| compound | symmetry | system | theory | remark | result |
|---|---|---|---|---|---|
| Al3Sc (scandium trialuminide) | Pm-3m | fluorine displaced off-center from the aluminum lattice site | RPBE + defect scattering theory | not checked against measurements | Δρ0/c in the dilute limit 19.6 μΩ cm per at.% |
| clean W(110) compared with amorphous SiO2 with an OH density of 4.1 nm⁻² | - | initial uptake of TaCl5 after the inhibitor aniline (100 Pa; a layer with a one-molecule gap in each cell wherever it stays), p_precursor = 10 Pa | transition-state theory on r2SCAN+rVV10 (no better than guessing on published processes) | this method missed its lab check on sticking probabilities; first steps on ideal surfaces, not a film's selectivity; one patch of a glass that a learned potential made; the slab has a lower form; this approach missed its lab check on selectivity; uptake on W(110) may be too high | log10(R_W(110)/R_SiO2) for uptake at 250 °C 0.0; log10(R_W(110)/R_SiO2) for uptake at 400 °C 0.2; log10(R_W(110)/R_SiO2) for uptake at 550 °C 0.4 |
| amorphous form of In2O3 | - | In atom (bonded to 4 O; to 5 O without the defect; 2.72 Å from the defect) at interstitial H (charge -1; as H on metal; nearest metals In at 1.9 Å, In at 1.9 Å, In at 2.7 Å, In at 2.7 Å and In at 3.4 Å) | LAK on r2SCAN geometries | such values missed their lab check, which had only other elements; a learned potential made the glass; usually not the lowest form at this charge; includes a lasting rearrangement of the glass; the sign means little, as η is near 1 | ¹¹⁵In NQCC (C_Q) 276 MHz |
| gaseous InMe2(OSiMe3) | - | name: dimethyl(trimethylsiloxo)indium | binary-encounter-Bethe (BEB) theory on Hartree-Fock orbitals with an ωB97M-V threshold | not checked against measurements | total electron-impact ionization cross section at 10 eV 0.107 Å²; total electron-impact ionization cross section at 12 eV 0.666 Å²; total electron-impact ionization cross section at 15 eV 2.40 Å²; total electron-impact ionization cross section at 20 eV 7.73 Å²; total electron-impact ionization cross section at 30 eV 15.1 Å²; total electron-impact ionization cross section at 50 eV 21.5 Å² |